Q: What does r²SCAN give for LaYCu2S4 (P-3m1, #164) (remark: without LO-TO splitting)?
A: The top optical phonon is 434 cm⁻¹.

Task: estimate the PET-MAD-S 1.6+D3(BJ) (machine-learned potential) result for Ag2CdGeS4 (I-42m) (remark: without LO-TO splitting).
Answer: top optical phonon 367 cm⁻¹

Task: estimate the SevenNet-l3i5 (machine-learned potential) result for CoMn2Ni (P4/mmm) (on the lattice of CoPt2Ni) (remark: without LO-TO splitting).
Answer: top optical phonon 210 cm⁻¹

Task: estimate the r2SCAN+D3(BJ) result for SBr (Aea2, #41) (pressurized to 6 GPa) (remark: without LO-TO splitting).
Answer: top optical phonon 555 cm⁻¹

Q: What does GGA-PBEsol give for Nb4CuAgAl6 (C2/m, #12) (remark: without LO-TO splitting)?
A: The top optical phonon is 362 cm⁻¹.

Q: What does BEEF-vdW give for KAu2P2 (I4/mmm) (remark: without LO-TO splitting)?
A: The top optical phonon is 370 cm⁻¹.

Task: estimate the GGA-PBEsol result for Nb3CN2 (Amm2) (remark: without LO-TO splitting).
Answer: top optical phonon 725 cm⁻¹

Task: estimate the PBEsol+D4 result for H3SBr (R3m, #160) (-3% strain applied along the [1-100] axis) (remark: without LO-TO splitting).
Answer: top optical phonon 2054 cm⁻¹